DFT results

alpha-alumina (R-3c, no. 167), nitrogen interstitial (N(i)), charge +1, spin 1, about C1 symmetry, nucleus: O with 4 Al at 1.84 to 2.01 Å, 2.57 Å from the atom with the most spin
functional: HSE
remark: a lower, rearranged state exists; the ground state is unsure
¹⁷O HFC principal value Aii (lowest in magnitude): -3.45 MHz
¹⁷O HFC principal value Aii (second largest in magnitude): -3.51 MHz
largest-magnitude principal value of the ¹⁷O hyperfine tensor: -13.1 MHz
A_iso^core(¹⁷O): 2.32 MHz

HfZrO4 (Pc), C on O's site next to a vacancy of O, polar orthorhombic phase, Hf and Zr in alternate (001) planes, charge +3, spin 1/2, on the O site with 1 Hf and 2 Zr at a mean 2.11 Å and the O site with 2 Hf and 1 Zr at a mean 2.11 Å, about C1 symmetry, nucleus: O with 1 C at 1.40 Å, 1 Hf at 2.17 Å and 2 Zr at 2.21 to 2.28 Å, 1.4 Å from the atom with the most spin
functional: HSE
¹⁷O HFC principal value Aii (lowest in magnitude): 5.90 MHz
¹⁷O HFC principal value Aii (second largest in magnitude): 7.45 MHz
largest-magnitude principal value of the ¹⁷O hyperfine tensor: -40.9 MHz
A_iso^core(¹⁷O): 11.8 MHz

alpha-quartz silica (P3221, no. 154), substitutional boron impurity at the silicon site adjacent to a substitutional magnesium impurity at the silicon site (B(Si)–Mg(Si)), charge -2, spin 1/2, about C1 symmetry, nucleus: O with 1 B at 1.45 Å and 1 Si at 1.59 Å, 2.3 Å from the atom with the most spin
functional: HSE
¹⁷O HFC principal value Aii (lowest in magnitude): -7.22 MHz
¹⁷O HFC principal value Aii (second largest in magnitude): -7.66 MHz
largest-magnitude principal value of the ¹⁷O hyperfine tensor: -37.8 MHz
A_iso^core(¹⁷O): 7.92 MHz

InGaZnO4 (P2/m), Zn on Ga's site, Ga and Zn ordered in rows, charge +1, spin 1, about Cs symmetry, nucleus: O with 2 Ga at 1.91 to 2.15 Å and 2 Zn at 1.97 to 2.01 Å, 2.61 Å from the atom with the most spin, mean of 2 alike
functional: HSE
¹⁷O HFC principal value Aii (lowest in magnitude): 0.01 MHz
¹⁷O HFC principal value Aii (second largest in magnitude): 0.14 MHz
largest-magnitude principal value of the ¹⁷O hyperfine tensor: -21.7 MHz
A_iso^core(¹⁷O): 6.13 MHz

beta-Ga2O3 (C2/m), Mg on Ga's site, charge 0, spin 1/2, on the Ga site with 6 O at a mean 2.00 Å, about C1 symmetry, nucleus: O with 2 Ga at 1.81 to 1.82 Å and 1 Mg at 1.98 Å, 2.86 Å from the atom with the most spin
functional: HSE
¹⁷O HFC principal value Aii (lowest in magnitude): -0.19 MHz
¹⁷O HFC principal value Aii (second largest in magnitude): -0.35 MHz
largest-magnitude principal value of the ¹⁷O hyperfine tensor: -17.8 MHz
A_iso^core(¹⁷O): 4.67 MHz

monoclinic HfO2 (P21/c), Al on Hf's site next to N on O's site, charge +3, spin 1/2, on the O site with 3 Hf at a mean 2.08 Å, about C1 symmetry, nucleus: O with 1 N at 1.30 Å and 2 Hf at 2.16 to 2.38 Å, 1.3 Å from the atom with the most spin
functional: HSE
¹⁷O HFC principal value Aii (lowest in magnitude): 16.3 MHz
¹⁷O HFC principal value Aii (second largest in magnitude): 18.4 MHz
largest-magnitude principal value of the ¹⁷O hyperfine tensor: -110 MHz
A_iso^core(¹⁷O): 33.6 MHz

α-quartz germanium dioxide (P3121, no. 152), oxygen vacancy adjacent to the hydrogen interstitial (V(O)–H(i)), charge 0, spin 1/2, about C1 symmetry, nucleus: O with 2 Ge at 1.73 to 1.79 Å, 1.79 Å from the atom with the most spin
functional: HSE
remark: this charge is never the stable one
¹⁷O HFC principal value Aii (lowest in magnitude): -98.0 MHz
¹⁷O HFC principal value Aii (second largest in magnitude): -98.2 MHz
largest-magnitude principal value of the ¹⁷O hyperfine tensor: -136 MHz
A_iso^core(¹⁷O): 8.38 MHz

rutile titanium dioxide (P42/mnm, no. 136), substitutional iron impurity at the titanium site (Fe(Ti)), charge 0, spin 2, about D2h symmetry, nucleus: O with 2 Ti at 1.88 to 1.89 Å and 1 Fe at 2.05 Å, 2.05 Å from the atom with the most spin, mean of 2 alike
functional: HSE
¹⁷O HFC principal value Aii (lowest in magnitude): -14.3 MHz
¹⁷O HFC principal value Aii (second largest in magnitude): -15.3 MHz
largest-magnitude principal value of the ¹⁷O hyperfine tensor: -23.0 MHz
A_iso^core(¹⁷O): 2.29 MHz

monoclinic zirconia (P21/c, no. 14), substitutional antimony impurity at the zirconium site (Sb(Zr)), charge 0, spin 1/2, about C1 symmetry, nucleus: O with 1 Sb at 2.01 Å and 2 Zr at 2.07 to 2.17 Å, 2.01 Å from the atom with the most spin
functional: HSE
remark: this charge is never the stable one
¹⁷O HFC principal value Aii (lowest in magnitude): -33.6 MHz
¹⁷O HFC principal value Aii (second largest in magnitude): -33.7 MHz
largest-magnitude principal value of the ¹⁷O hyperfine tensor: -71.2 MHz
A_iso^core(¹⁷O): 9.80 MHz

bixbyite indium oxide, substitutional magnesium impurity at the indium site (Mg(In)), charge 0, spin 1/2, on the In site with 6 O at a mean 2.19 Å, about C2 symmetry, nucleus: O with 1 Mg at 2.09 Å and 3 In at 2.22 to 2.49 Å, with the most spin, mean of 2 alike
functional: HSE
remark: a lower, rearranged state exists
¹⁷O HFC principal value Aii (lowest in magnitude): 16.5 MHz
¹⁷O HFC principal value Aii (second largest in magnitude): 17.9 MHz
largest-magnitude principal value of the ¹⁷O hyperfine tensor: -202 MHz
A_iso^core(¹⁷O): 64.1 MHz

beta-silicon nitride, silicon vacancy adjacent to the oxygen interstitial (V(Si)–O(i)), charge +3, spin 1/2, about C1 symmetry, nucleus: O with 2 N at 1.37 to 1.41 Å, part of the defect, 1.37 Å from the atom with the most spin
functional: HSE
¹⁷O HFC principal value Aii (lowest in magnitude): 11.2 MHz
¹⁷O HFC principal value Aii (second largest in magnitude): 13.9 MHz
largest-magnitude principal value of the ¹⁷O hyperfine tensor: -25.3 MHz
A_iso^core(¹⁷O): 7.53 MHz

tetragonal strontium titanate (I4/mcm, no. 140), substitutional copper impurity at the titanium site (Cu(Ti)), charge -1, spin 1, about C1 symmetry, nucleus: O with 1 Ti at 1.88 Å, 1 Cu at 1.99 Å and 3 Sr at 2.65 to 2.73 Å, 1.99 Å from the atom with the most spin, mean of 3 alike
functional: HSE
remark: some of the distortion may be the host's own
¹⁷O HFC principal value Aii (lowest in magnitude): -19.5 MHz
¹⁷O HFC principal value Aii (second largest in magnitude): -19.5 MHz
largest-magnitude principal value of the ¹⁷O hyperfine tensor: -50.3 MHz
A_iso^core(¹⁷O): 8.23 MHz